Calculated properties

We ran DD-PBE0 on HSE06 geometries on an Au-on-Mg substitution in magnesia (MgO) (space group No. 225) (charge +1, spin 1, about Oh symmetry, nucleus: Mg with 6 O at 2.07 to 2.14 Å, 3.02 Å from the atom with the most spin, mean of 12 alike) (remark: the isotropic part lacks core polarization) and found that its isotropic HFCC of magnesium-25 is 0.48 MHz and its anisotropic ²⁵Mg hyperfine coupling constant b (A∥ = a + 2b) is -0.09 MHz.
When O3(ads) on Ru(0001) at a preadsorbed TMM coverage of 2.9 nm⁻² (1.02 nm² cell, tmm: trimethylenemethane) is calculated with r2SCAN+rVV10//rev-vdW-DF2 (remark: the same calculation in rev-vdW-DF2 missed its lab check on clean surfaces; the program warned about an electronic state; includes a transfer of charge that depends on the cell, and is probably overstated; an adsorbed state may be short-lived; only a state on top of the layer, and a chemisorbed one may have been missed; it may split as it lands), the binding energy to the surface (negative if bound) is -1.09 eV.
We ran r²SCAN on an O atom (bonded to 2 In and 2 Ga; 3.59 Å from the defect) at an O vacancy holding two H (charge +2; as one H on metal and a hydroxyl; the missing O was bonded to 2 In and 2 Ga; nearest metals Ga at 1.8 Å, In at 2.4 Å, Ga at 2.4 Å, In at 2.4 Å and Ga at 3.4 Å) in a-In-Ga-O (cation ratio In:Ga = 3:1) (remark: not checked against measurements; a learned potential made the glass; without the cell's charged background, about 0.2 eV higher per unit of positive charge; with the core hole its sign may differ) and found that its initial-state chemical shift of the O 1s binding energy from its mean in the defect-free film is 0.32 eV and its initial-state oxygen 1s core-electron binding energy minus that of the same atom without the defect is 0.07 eV.
When atomic N adsorbed on GaN(0001), with three F for every four top Ga atoms (surface coverage 0.95 /nm²) is calculated with r2SCAN+rVV10 (remark: not checked against measurements; the slab has an unscreened polarization field; a bond of the surface opens), the ΔE_ads (negative means binding) is -2.07 eV and the adsorption energy using one-half the total energy of free N2 as the zero is 2.73 eV.
When the decomposition of surface-bound SiH2Br2 to surface-bound SiHBr2 and H on Si-terminated ZrSi2(021) (c < a < b) is calculated with harmonic transition-state theory on RPBE//rev-vdW-DF2, the log10 of the site-normalized backward rate constant in s⁻¹ at unit coverages, 300 °C is 2.0 and the log10 of the reactive uptake coefficient per gas-surface collision at T = 300 °C is -7.6.
We ran RPBE on magnesium fluoride (MgF2) (space group No. 136) (rutile type, tensile loading in the [001] direction, transverse and shear stresses relaxed) (remark: past the first instability in r2SCAN) and found that its true stress at 35% tensile strain is 17.4 GPa and its true stress at 37.5% tensile strain is 17.1 GPa.
When a Cd-on-Mo substitution in alpha-molybdenum ditelluride is calculated with HSE06 (remark: this charge state isn't settled), the minimum Cd–Te interatomic distance in charge state -2 is 2.85 angstrom, the off-centre displacement of the Cd atom at charge -2 is 0.20 angstrom, the minimum Cd–Te interatomic distance in charge state -3 is 2.85 angstrom and the off-centre displacement of the Cd atom at charge -3 is 0.17 angstrom.
We ran transition-state theory with Eckart tunneling on PBE0-D3(BJ)//ωB97X-D3(BJ) on the exchange reaction Pt(CH3)F5(g) + Al(CH3)3(g) → Pt(CH3)2F4(g) + Al(CH3)2F(g) (remark: not checked against measurements; in ωB97M-V at 300 °C it's limited by collisions, so only an upper bound; a species has a lower, rearranged form; a lower saddle may exist; needs a change of spin, so may be far slower; overstated, as the saddle lies below the reactants; the pair may be trapped as a complex; a path in another spin may be far faster; strong spin-orbit coupling is left out; a species is a high-lying triplet, not what would really form) and found that its log10 of the triplet-channel high-pressure limiting rate coefficient in cm³ molecule⁻¹ s⁻¹ at 100 °C is -9.5, its log10 of the triplet-channel high-pressure limiting rate coefficient in cm³ molecule⁻¹ s⁻¹ at 200 °C is -9.5, its log10 of the triplet-channel high-pressure limiting rate coefficient in cm³ molecule⁻¹ s⁻¹ at 300 °C is -9.4 and its log10 of the triplet-channel high-pressure limiting rate coefficient in cm³ molecule⁻¹ s⁻¹ at 400 °C is -9.4.
We ran PBEsol + Landauer transport on Si-doped Σ27 (115)[1-10] symmetric tilt grain boundary in fcc Cu (taking the place of copper atoms, 3.01 solute atoms per square nanometre) (remark: the same calculation in r2SCAN missed its lab check on pure metals' clean boundaries; may depend on the cell's size; may not be converged; the boundary changed form in its last relaxation) and found that its increase in resistance-area product over the clean boundary is 0.138 fΩ m², its resistance-area product is 0.260 fΩ m², its mean electron reflectance is 22.7 % and its ballistic Landauer conductance per unit area is 0.8749 ×10¹⁵ S/m².
We ran B3LYP-D4/C-PCM on the transition state in the aqueous cleavage of the Si-O bond of Si(C(CH3)3)(CH3)2-OSiH3 (a cluster model of a silylated oxide or low-k film) by HF (3 further explicit waters, etchant at 1 mol/L, direct path with no adduct; at this point: Si-F forms, Si-O breaks and 4 H transfers) and found that its Si(central)–O(leaving) bond length is 1.924 angstrom, its imag. freq. (abs. value) is 549 cm⁻¹, its incipient Si–F bond length is 1.883 angstrom and its angle of the bond being formed to the leaving-group bond is 166 °.
We ran rev-vdW-DF2 on CH2CH2OH on the (111) surface of rhodium precovered with 3.0 PF3 species per nm² (1.01 nm² surface supercell) (remark: this method missed its lab check on clean surfaces) and found that its ΔE_form with CH4, H2O and H2 gases as the energy reference is 1.29 eV and its coverage-induced change in adsorption energy from the clean surface (positive if weaker) is -0.10 eV.
When gaseous Si(NMe2)4 (name: tetrakis(dimethylamino)silane) is calculated with G0W0@ωB97X-D3(BJ)//ωB97X-D3(BJ) (remark: not checked against measurements), the binding energy of occupied level 13, counted from the highest, with levels of like energy grouped is 21.2 eV, the binding energy of occupied level 14, counted from the highest, with levels of like energy grouped is 22.7 eV, the binding energy of occupied level 15, counted from the highest, with levels of like energy grouped is 27.2 eV and the binding energy of occupied level 16, counted from the highest, with levels of like energy grouped is 27.9 eV.
When the 108 O atoms in a-In-Ga-O (cation ratio In:Ga = 1:2) (quenched structure 8, no defects) is calculated with r²SCAN (remark: such values missed their lab check; a learned potential made the glass), the site-averaged absolute value of C_Q for ¹⁷O (all O sites) is 4.81 MHz, the mean absolute ¹⁷O C_Q of the 3 OM2 sites (M = metal) is 4.70 MHz, the mean absolute ¹⁷O C_Q of the 87 OM3 sites (M = metal) is 5.20 MHz and the mean absolute ¹⁷O C_Q of the 18 OM4 sites (M = metal) is 2.94 MHz.
When the reaction Ru(CO)4* → Ru(CO)3* + CO* on Ru/Si-terminated CsCl-type RuSi(110) precovered with 14.4 Si per nm² (0.97 nm² surface supercell) is calculated with harmonic transition-state theory on rev-vdW-DF2 (remark: this method missed its lab check on clean surfaces' barriers; an adsorbed state may be short-lived; may be too fast, as any rise to the separated fragments isn't counted), the log10 of the forward rate constant in s⁻¹ at 200 °C is 8.4, the log10 of the forward rate constant in s⁻¹ at 300 °C is 9.0 and the log10 of the forward rate constant in s⁻¹ at 400 °C is 9.5.
We ran r2SCAN+rVV10 on the reaction C2H5* → H* + C2H4(g) (β-hydride elimination; the group's β H atom goes to a surface As atom that is three or more bonds from its site) at two bonded surface atoms (In-C2H5 and bare As) on otherwise clean InAs(110) surface (surface cell area 1.57 nm²) and found that its Bader charge of reacting In (TS) is 0.88 e, its Bader charge of reacting As (TS) is -0.51 e and its Bader charge of reacting H (TS) is -0.07 e.
When PH3 adsorbed on Co(0001) precovered with 1 ML H in fcc hollows (1.19 intact molecules per nm²) is calculated with r2SCAN+rVV10, the deformation energy of the substrate is 0.62 eV, the adsorbate deformation energy is 0.05 eV, the interaction energy of the deformed adsorbate and surface is -1.00 eV, the dispersion component of the adsorption energy from the nonlocal correlation functional is -0.21 eV, the change in zero-point energy upon adsorption is 0.10 eV and the largest harmonic wavenumber of the adsorbed species is 2413 cm⁻¹.
We ran r²SCAN on Ba/Nb co-substituted ZrO2 (monoclinic, P21/c) with cation fractions of 6.25% and 12.5%, respectively (unstressed, disorder represented by a single Zr26Nb4Ba2O64 quasirandom cell) (remark: not checked against measurements) and found that its E − E_Pca2_1 is -56.0 meV per formula unit.
We ran ωB97X-D3(BJ) on the gas-phase abstraction Rh(MeCp)(chd) + NH2 → Rh(cyclo[C(CH2)CHCHCHCH])(chd) + NH3 (chd: 1,3-cyclohexadiene) and found that its r(C–H) of the reacting bond in the first reactant is 1.10 angstrom, its BO_Mayer(C–H) of the reacting bond in reactant 1 is 0.96, its q_Hirshfeld(Rh) in the first reactant is 0.33 e and its Hirshfeld charge of the reaction-site C atom in the first reactant is -0.11 e.
We ran r2SCAN ΔSCF on r2SCAN+rVV10 geometries on a Cl atom (in Cl4Ta; bonded to Ta) of reacted TaCl5 (split into Cl4Ta (on In and O) and Cl (on Ga)) on amorphous InGaZnO4 with 6.9 OH per nm² (coverage 0.86 per nm²) (remark: not checked against measurements; one small patch, and a learned potential made the glass; the surface is metastable, as it has a lower form; other products may be lower) and found that its core-level Cl 2p3/2 binding-energy shift relative to Cl bonded to Ta in gaseous TaCl5, a mean over 5 such atoms is -3.00 eV, its Cl 2p3/2 initial-state CLS relative to the Cl bonded to Ta in the free TaCl5 molecule, mean of 5 such atoms is -2.09 eV and its final-state component of the Cl 2p3/2 core-level shift (CLS) vs. Cl bonded to Ta in gas-phase TaCl5, mean of 5 such atoms is -0.91 eV.
When Zn-segregated Ru(0001)/TaN(0001) coincidence interface, with TaN in the WC prototype and Ta-terminated (one impurity atom per 1.01 nm², near-coincidence match of 16:13 surface cells, in-plane rotation 13.9°, misfit accommodated by straining TaN 2.2% and 2.2%) is calculated with RPBE (remark: the same calculation in r2SCAN missed its lab check; an idealized interface, with no sites tried inside the TaN; the conductor would break within itself first), the solute-induced change in the work of separation per solute atom in the Rice-Wang model, solute on the TaN side after fracture (negative = embrittling) is -0.91 eV.
We ran rev-vdW-DF2//r2SCAN+rVV10 on the reaction SiH2Cl2 → SiH2Cl* + Cl* (dissociative adsorption) on clean buckled-dimer Ge(100)-p(2×2) (surface cell area 1.28 nm²) (remark: r2SCAN+rVV10 missed its lab check on barriers; a barrierless path may exist) and found that its ΔE‡ (from the adsorbed state) is 0.30 eV, its transition state energy with respect to the isolated reactants is -0.09 eV, its reverse activation energy is 1.05 eV and its max(Ej − Ei) over all states i and later states j of the reaction path is 0.30 eV.
When the reaction Ti-O + H2 → Ti-H + H-O of one molecule with one Ti-O bond in SrTiO3 (amorphous) (at one 1.98 Å bond picked for a low transition state, with the attacked Ti bonded to 5 O, and the leaving O to 3 Ti and 1 Sr at angles of 96°, 107° and 156° to the bond, before the molecule comes) is calculated with r2SCAN+rVV10 (remark: a learned potential made the glass), the partial charge of the attacked titanium from Bader analysis is 2.22 e and the Bader charge of the leaving oxygen is -1.32 e.
We ran HISS + one-dimensional multiphonon theory with HSE06 coupling on a Sn-on-Y substitution in bixbyite yttrium(III) oxide (6-coordinate Y site, mean Y–O bond length 2.28 Å, spin-only moments 0 μB (charge +1) and 1 μB (charge 0)) (remark: one charge is never the lowest (negative U); from an extrapolated curve; near or past the s-wave limit, so it only shows fast capture; such values missed their lab check badly, and real capture can be far faster) and found that its σn (direct multiphonon, 300 K, q = +1) is 4.2e-12 cm².
When the recoil ejection of HfF2 from the surface of fluorine-modified reconstructed m-HfO2(001), with O replaced by 2 F (2.8 per 100 Å²) (whole HfF2 group kicked away from the surface along its normal, ligands shared with neighbours included, 4 Hf-O and 2 F-Hf surface bonds, Hf 1.21 Å below the topmost atom, 1.06 nm² slab cell at 0 K) is calculated with PBEsol on r2SCAN geometries (remark: not checked against measurements; may be of another electronic state than r2SCAN's), the energy required to fully detach neutral HfF2 without re-optimisation of either fragment is 17.28 eV.
We ran DD-RSH-CAM on a Be-on-Al substitution in YAl3N4 (space group No. 8) (chemically ordered alloy, 2a site, 4 N neighbors, mean bond length 1.92 Å) (remark: this charge state isn't settled) and found that its minimum Be–N interatomic distance in charge state -1 is 1.65 angstrom and its off-centre displacement of the Be atom at charge -1 is 1.09 angstrom.
When an additional O atom in a-Mo36Si18N46 (averaged over the simulated samples) is calculated with r2SCAN on a learned potential's geometries (remark: a learned potential made the glass; too high, as those sites weren't relaxed in DFT), the median of E_site − E_min over the other sites is 2.93 eV.
When a Zn atom (bonded to 4 O; 2.11 Å from the defect) at an O vacancy (charge +2; the missing O was bonded to 2 Ga and 1 Zn; nearest metals Ga at 2.0 Å, Ga at 2.1 Å, Zn at 2.1 Å, Ga at 2.2 Å and Ga at 3.2 Å) in a-Ga-Zn-O (cation ratio Ga:Zn = 1:1) is calculated with r²SCAN (remark: such values missed their lab check; a learned potential made the glass; includes a lasting rearrangement of the glass), the electric quadrupole interaction constant C_Q(⁶⁷Zn) is -27.3 MHz and the electric-field-gradient (EFG) asymmetry η is 0.52.
When P on In's site next to S on P's site in zinc-blende InP (space group F-43m) (charge +1) is calculated with r²SCAN, the Bader effective charge of an individual P atom at a distance of 1.6 Å from the defect center is 0.10 e, the 3-atom average of the P net atomic charge (Bader) at 3.2 Å from the defect center is -0.59 e, the 3-atom average of the In net atomic charge (Bader) at 3.3 Å from the defect center is 0.90 e, the 6-atom average of the In net atomic charge (Bader) at 4.3 Å from the defect center is 0.83 e and the 3-atom average of the P net atomic charge (Bader) at 5.3 Å from the defect center is -0.81 e.
We ran LAK ΔSCF on r2SCAN geometries on an In atom (with a share of the trapped electrons; neighbours O at 2.12, 2.15 and 2.18 Å; nearest metal Zn at 2.76 Å; 1.23 Å from the defect) at an O vacancy (charge 0; the missing O was bonded to 2 In and 1 Zn; nearest metals In at 1.2 Å, In at 2.1 Å, Zn at 2.2 Å, Zn at 3.1 Å and In at 3.4 Å) in a-In-Zn-O (cation ratio In:Zn = 5:1) (remark: not checked against measurements; a learned potential made the glass) and found that its XPS chemical shift ΔEb of the In 3d level relative to its mean in the defect-free film is -0.04 eV.
We ran PBE0-D3(BJ)/SMD//B3LYP-D4 on the NH2O⁻-induced splitting of the Si–N bond of the water-solvated silicon nitride cluster Si(NH2)3-N(SiH3)2 (associative pathway, 3 additional explicit waters, etchant concentration 1 mol/L) (remark: this method missed its lab check; no saddle was found, so a constrained structure stands in for it) and found that its ΔG_TS1 relative to the sum of the isolated reactants (Si–O bond making, T = 25 °C) is 47.2 kJ/mol.
When interstitial Na in boron carbide (B4C) (space group No. 8) is calculated with DD-RSH-CAM (remark: this charge state isn't settled), the minimum Na–B interatomic distance in charge state -3 is 2.03 angstrom.
We ran DD-r2SCAN on an Al–Ti defect pair (Al_Zr–Ti_Hf) in HZO (HfZrO4) (space group No. 7) (ordered phase of the alloy, minimum-energy defect configuration at each q) (remark: the pair may not be bound; the supercell may bias an open shell's anisotropy; not checked against measurements) and found that its minimum principal component of the elastic dipole tensor, charge state -3, Fermi level at the valence band maximum (positive for expansion) is -2.3 eV, its intermediate principal value of the force dipole tensor (elastic dipole, positive for dilation of the crystal) in the -3 charge state, EF at the valence band top is 2.3 eV and its highest principal component of the elastic dipole tensor, P_max (charge state -3, Fermi level at the valence band maximum, positive for expansion of the host) is 12.1 eV.